gaseous NiHBr⁺, doublet, rearranged, cation of: bromohydridonickel / ωB97X-D3(BJ) / Hirshfeld atomic charge of Ni 0.60 e / Hirshfeld atomic charge of H 0.17 e / Hirshfeld atomic charge of Br 0.23 e / integrated spin density on the Ni atom (Hirshfeld partitioning) 0.98 / integrated spin density on the H atom (Hirshfeld partitioning) 0.00 / integrated spin density on the Br atom (Hirshfeld partitioning) 0.01
gaseous Ni(OH)⁻, triplet, anion of: hydroxonickel / ωB97X-D3(BJ) (remark: a ground state's spin is unsure) / Hirshfeld atomic charge of Ni -0.57 e / net Hirshfeld charge of the hydroxide ligand -0.43 e / integrated spin density on the Ni atom (Hirshfeld partitioning) 1.89 / Hirshfeld spin on the coordinated OH group 0.11